* low-density amorphous InGaZnO<sub>4</sub> (5.24 g/cm³), H atom (of a hydroxyl; nearest O at 0.967 and 2.33 Å; its O has Zn at 1.96 Å (which has 4 O), Zn at 2.01 Å (4 O)) at interstitial H (charge -1; as a hydroxyl; nearest metals Zn at 2.4 Å, Zn at 2.4 Å, Ga at 2.7 Å, In at 3.0 Å and Zn at 3.4 Å): LAK on r²SCAN geometries (remark: such values missed their lab check, which had only other elements; a learned potential made the glass; metals trap two of the electrons, and in HSE06 such forms are almost never as stable as charge +1; includes a lasting rearrangement of the glass) quadrupole coupling C_Q of ²H 0.301 MHz, field-gradient asymmetry η 0.03
* amorphous In-Ga-Zn oxide (In:Ga:Zn = 4:2:3), H atom (neighbours In at 1.83 Å (which has 5 O), In at 2.16 Å (5 O); nearest O at 2.43 and 2.79 Å) at an O vacancy holding one H (charge +1; as H on metal; the missing O was bonded to 3 In; nearest metals In at 2.0 Å, In at 2.5 Å, Zn at 2.8 Å, In at 2.9 Å and In at 3.3 Å): HSE06 on r²SCAN geometries (remark: such values missed their lab check, which had only other elements; a learned potential made the glass) quadrupole coupling C_Q of ²H 0.054 MHz, field-gradient asymmetry η 0.16